| compound | system | method | remark | EB(Hf 4f7/2) (adsorbate-free surface E_vac = 0, calibrated to one experimental line) [eV] |
|---|---|---|---|---|
| OH-terminated m-HfO2(-111) (terminal OH: 2.3 nm⁻², bridging OH: 2.3 nm⁻²) | surface Hf atom (bonded to 6 O, and to N of the adsorbate; 1.8 Å below the adsorbate-free surface's top heavy atom) beside the adsorbed product of the step O-Hf(NMe2)3* → O-HfH(NMe2)2* + MeN=CH2 (earlier: Hf(NMe2)4 binds at O-H and loses NMe2 as HNMe2), coverage 0.76 × 10¹⁴ cm⁻² | r2SCAN ΔSCF on r2SCAN+rVV10 geometries | its lab check passed, but had no case like this; its calibration, in a metal, may not carry over; the product may have lower forms; less sure for a transition metal in a compound | 21.32 |